First-principles data

AlGa3N4 (space group Pm, no. 6)
functional: r2SCAN + spin-orbit coupling
valence spin splitting: 0.00 meV
conduction spin splitting: 0.00 meV

La5PdIn2 (space group Pbam)
functional: DFT (r2SCAN)
volume: 32 Å³ per atom

phosgenite (Pb2CO3Cl2)
functional: DFT (r2SCAN)
shear modulus: 17.8 GPa
Young's modulus: 47.2 GPa
Poisson ratio: 0.33
density: 6.09 g/cm³
hydrostatic bulk modulus: 46.2 GPa
universal anisotropy index: 1.0
observed: density 6.13 g/cm³ (phosgenite)

VCoRhZn (space group P4mm)
functional: DFT (r2SCAN)
quadrupole coupling size (Zn): 6.55 MHz
highest NQR line (Zn): 1.93 MHz